{"formula": "CrScC2", "sg": "Pnma, orthorhombic", "xc": "r²SCAN", "mass per unit volume [g/cm3]": 4.86, "ΔE vs. competing phases [meV/atom]": 99, "energy of cohesion [eV atom⁻¹]": 5.98, "DOS at the Fermi level [per eV per atom]": 0.47}
{"formula": "V5Si", "sg": "Cmmm, orthorhombic", "xc": "GGA-PBEsol", "mass per unit volume [g/cm3]": 6.13, "ΔE vs. competing phases [meV/atom]": 84, "DOS at the Fermi level [per eV per atom]": 0.92}
{"formula": "Cu3TlSe2", "sg": "C2/m, monoclinic", "xc": "r²SCAN", "mass per unit volume [g/cm3]": 7.78, "ΔE vs. competing phases [meV/atom]": 20, "energy of cohesion [eV atom⁻¹]": 3.38}
{"formula": "Ta3Zr3N", "sg": "Fd-3m, cubic", "xc": "r²SCAN", "mass per unit volume [g/cm3]": 10.97, "ΔE vs. competing phases [meV/atom]": 85, "energy of cohesion [eV atom⁻¹]": 7.04, "DOS at the Fermi level [per eV per atom]": 0.96}
{"formula": "Bi3AsS6", "sg": "P21/m, monoclinic", "xc": "r2SCAN+rVV10", "mass per unit volume [g/cm3]": 5.78, "ΔE vs. competing phases [meV/atom]": 71, "energy of cohesion [eV atom⁻¹]": 3.23}
{"formula": "PbMn7O12", "sg": "Im-3", "xc": "r²SCAN", "mass per unit volume [g/cm3]": 6.38, "ΔE vs. competing phases [meV/atom]": 12, "energy of cohesion [eV atom⁻¹]": 4.96, "DOS at the Fermi level [per eV per atom]": 0.13}
{"formula": "Zr16BC15", "sg": "Im-3m, cubic", "case": "spin-paired calculation", "xc": "r²SCAN", "mass per unit volume [g/cm3]": 6.51, "energy of cohesion [eV atom⁻¹]": 7.57, "DOS at the Fermi level [per eV per atom]": 0.142}
{"formula": "La5AsS4", "sg": "C2/m, monoclinic", "xc": "r2SCAN+rVV10", "mass per unit volume [g/cm3]": 5.72, "ΔE vs. competing phases [meV/atom]": 1, "energy of cohesion [eV atom⁻¹]": 6.00, "DOS at the Fermi level [per eV per atom]": 0.49}
{"formula": "Sc5Pt2Sb", "sg": "I4/mcm", "xc": "GGA-PBEsol", "mass per unit volume [g/cm3]": 7.45, "ΔE vs. competing phases [meV/atom]": 27, "DOS at the Fermi level [per eV per atom]": 0.73}
{"formula": "V16Ni4Cu3CaO48", "sg": "C2, monoclinic", "xc": "HSE", "mass per unit volume [g/cm3]": 3.51, "ΔE vs. competing phases [meV/atom]": 7}
{"formula": "In15NbAs16", "sg": "I-43m, cubic", "xc": "r2SCAN+rVV10", "mass per unit volume [g/cm3]": 5.58, "ΔE vs. competing phases [meV/atom]": 71, "energy of cohesion [eV atom⁻¹]": 3.30}
{"formula": "Sc16MgCo24Ir7", "sg": "C2/m", "xc": "r²SCAN", "mass per unit volume [g/cm3]": 8.37, "ΔE vs. competing phases [meV/atom]": 50, "energy of cohesion [eV atom⁻¹]": 5.22, "DOS at the Fermi level [per eV per atom]": 0.63}
{"formula": "SnHfS3", "sg": "Pnma, orthorhombic", "xc": "r2SCAN+rVV10", "mass per unit volume [g/cm3]": 5.52, "ΔE vs. competing phases [meV/atom]": -12, "energy of cohesion [eV atom⁻¹]": 5.18, "lab value": "density = 5.578 g/cm³ (orthorhombic, calculated from X-ray cell)"}
{"formula": "YInSe3", "sg": "R3m", "xc": "r2SCAN+rVV10", "mass per unit volume [g/cm3]": 5.12, "ΔE vs. competing phases [meV/atom]": 26, "energy of cohesion [eV atom⁻¹]": 4.43}
{"formula": "Ti4N3", "sg": "R-3m", "xc": "r2SCAN+rVV10", "mass per unit volume [g/cm3]": 5.22, "ΔE vs. competing phases [meV/atom]": 20, "energy of cohesion [eV atom⁻¹]": 6.68, "DOS at the Fermi level [per eV per atom]": 0.49}
{"formula": "TiZrAs2", "sg": "P4/mmm, tetragonal", "xc": "r²SCAN", "mass per unit volume [g/cm3]": 6.24, "ΔE vs. competing phases [meV/atom]": 106, "energy of cohesion [eV atom⁻¹]": 5.12, "DOS at the Fermi level [per eV per atom]": 0.54}
{"formula": "TlBi2O6", "sg": "P42/mnm", "xc": "r²SCAN", "mass per unit volume [g/cm3]": 9.11, "ΔE vs. competing phases [meV/atom]": 37, "energy of cohesion [eV atom⁻¹]": 3.55, "DOS at the Fermi level [per eV per atom]": 0.15}
{"formula": "Ti12AlSi3C8", "sg": "P63/mmc", "xc": "r²SCAN", "mass per unit volume [g/cm3]": 4.45, "ΔE vs. competing phases [meV/atom]": 1, "energy of cohesion [eV atom⁻¹]": 6.53, "DOS at the Fermi level [per eV per atom]": 0.33}
{"formula": "Ca7Ba6", "sg": "R-3m, rhombohedral", "xc": "r²SCAN", "mass per unit volume [g/cm3]": 2.53, "energy of cohesion [eV atom⁻¹]": 2.07}
{"formula": "In32CP31", "sg": "P-43m", "xc": "r2SCAN+rVV10", "mass per unit volume [g/cm3]": 4.80, "ΔE vs. competing phases [meV/atom]": 43, "energy of cohesion [eV atom⁻¹]": 3.46, "DOS at the Fermi level [per eV per atom]": 0.13}
{"formula": "Zr3In2Te6", "sg": "C2/m, monoclinic", "xc": "r2SCAN+rVV10", "mass per unit volume [g/cm3]": 6.23, "ΔE vs. competing phases [meV/atom]": 54, "energy of cohesion [eV atom⁻¹]": 4.29, "DOS at the Fermi level [per eV per atom]": 0.45}
{"formula": "Ti3Ba4O10", "sg": "Fmm2, orthorhombic", "xc": "r²SCAN", "mass per unit volume [g/cm3]": 5.95, "ΔE vs. competing phases [meV/atom]": 4, "energy of cohesion [eV atom⁻¹]": 6.32}
{"formula": "LiRu15B24", "sg": "P3m1", "xc": "r²SCAN", "mass per unit volume [g/cm3]": 7.94, "ΔE vs. competing phases [meV/atom]": 59, "energy of cohesion [eV atom⁻¹]": 6.41, "DOS at the Fermi level [per eV per atom]": 0.22}
{"formula": "langasite-type barium niobium gallium silicate", "xc": "r²SCAN", "mass per unit volume [g/cm3]": 5.03, "ΔE vs. competing phases [meV/atom]": -14, "energy of cohesion [eV atom⁻¹]": 5.93}
{"formula": "Al2CaSi2", "sg": "P-3m1, trigonal", "xc": "r²SCAN", "mass per unit volume [g/cm3]": 2.37, "ΔE vs. competing phases [meV/atom]": -70, "energy of cohesion [eV atom⁻¹]": 4.08, "DOS at the Fermi level [per eV per atom]": 0.09}
{"formula": "Ca4Sr2N3Cl3", "sg": "P-3m1, trigonal", "xc": "r²SCAN", "mass per unit volume [g/cm3]": 3.31, "ΔE vs. competing phases [meV/atom]": 16, "energy of cohesion [eV atom⁻¹]": 4.28}
{"formula": "Bi6Tl2Ca5", "sg": "Pbam, orthorhombic", "xc": "r2SCAN+rVV10", "mass per unit volume [g/cm3]": 7.52, "ΔE vs. competing phases [meV/atom]": 32, "energy of cohesion [eV atom⁻¹]": 3.09, "DOS at the Fermi level [per eV per atom]": 0.17}
{"formula": "K3SiTe3", "sg": "C2/m, monoclinic", "xc": "r²SCAN", "mass per unit volume [g/cm3]": 3.32, "ΔE vs. competing phases [meV/atom]": -83, "energy of cohesion [eV atom⁻¹]": 2.99, "lab value": "density = 3.36 g/cm³ (monoclinic, directly measured)"}
{"formula": "IrW2Ti8", "sg": "C2/m, monoclinic", "xc": "r²SCAN", "mass per unit volume [g/cm3]": 8.79, "ΔE vs. competing phases [meV/atom]": 21, "energy of cohesion [eV atom⁻¹]": 5.72, "DOS at the Fermi level [per eV per atom]": 1.02}
{"formula": "Zr2CN", "sg": "P4/mmm, tetragonal", "xc": "r²SCAN", "mass per unit volume [g/cm3]": 6.89, "ΔE vs. competing phases [meV/atom]": 9, "energy of cohesion [eV atom⁻¹]": 7.47, "DOS at the Fermi level [per eV per atom]": 0.24}
{"formula": "Sn3Sr", "sg": "R-3m, rhombohedral", "xc": "GGA-PBEsol", "mass per unit volume [g/cm3]": 6.60, "ΔE vs. competing phases [meV/atom]": -16, "DOS at the Fermi level [per eV per atom]": 0.48}
{"formula": "Nb3Sb", "sg": "Pm-3n, cubic", "xc": "GGA-PBEsol", "mass per unit volume [g/cm3]": 9.26, "ΔE vs. competing phases [meV/atom]": -140, "DOS at the Fermi level [per eV per atom]": 0.39, "lab value": "density = 9.126 g/cm³ (β-W)"}